DFT results

an isolated pair of neutral Lu and Ta atoms, lowest electronic state found, relative to the separate atoms / scalar-relativistic PBE0 (remark: not checked against measurements) / pair potential V(r) at r = 0.9 Å: 429.7 eV / pair potential V(r) at r = 1 Å: 254.1 eV